Compound & Case & Functional & Remark & Result \\
\hline
InGaZnO4 (amorphous) & O atom (neighbours Zn at 2.02 Å (which has 3 O), Zn at 2.03 Å (4 O), In at 2.16 Å (6 O), In at 2.17 Å (6 O); 2.52 Å from the defect) at an O vacancy (charge 0; the missing O was bonded to 1 Ga and 2 Zn; nearest metals Ga at 1.5 Å, Zn at 1.5 Å, Zn at 2.2 Å, Ga at 3.2 Å and Ga at 3.6 Å) & LAK with a full core hole on r2SCAN geometries & such values missed their lab check; a learned potential made the glass & O K-edge absorption onset shift relative to the same atom without the defect 0.08 eV; O K-edge absorption centroid shift relative to the same atom without the defect -0.22 eV \\
wurtzite AlN with Zn on 16.7% of the cation sites and Ti on 16.7% of the cation sites & stress-free, one quasi-random Al32Zn8Ti8N48 cell & r²SCAN & the same calculation in r2SCAN+rVV10 missed its lab check & ε∞ perpendicular to c 5.26; high-frequency relative permittivity ε∞ along c 5.56 \\
F atom loss from gas-phase SF4Br⁻ to give SF3Br⁻ & - & ωB97M-V//ωB97X-D3(BJ) & not checked against measurements & ΔE of dissociation at 0 K 3.87 eV \\
clean (100) surface of TiN & Zr atom (bonded to 4 N, and to N of the surface) of intact adsorbed Zr(NMe2)4, at a coverage of 0.86/nm² & r2SCAN+rVV10 & - & d_min(Zr–N) 2.12 Å; maximum Zr–N bond length 2.22 Å; r(Zr_ads–N_surf) 2.34 Å; height above the topmost non-hydrogen atom of the adsorbate-free surface 2.4 Å \\